Calculated properties

When Gd in place of Hf at the 180° domain wall on (110) in polar orthorhombic (Pca21) Hf0.5Zr0.5O2 (with the tetragonal pattern reversed and the polar layers in register, cations ordered in planes that alternate along c, charge -1, defect at (0, 0, 0) of the non-polar parent's cell, one defect per 74 Å² of wall, wall moving with oxygen crossing the cation plane) is calculated with HSE06 on r²SCAN+rVV10 geometries (remark: not checked against measurements; depends on the cell's width; uncorrected for its images' field, which can attract the wall), the ΔE_barrier for the DW to pass the defect, overall, easier direction is 0.377 eV and the overall barrier to wall passage through the defect, higher-barrier direction is 0.430 eV.